Task: estimate the MACE-MPA-0 (machine-learned potential) result for ordered HgSe0.8Te0.2 (space group #119).
Answer: formation energy -0.21 eV/atom

Task: estimate the DFT-PBE result for CGeO8Si2 (space group #143).
Answer: atomic volume 14.1 Å³ per atom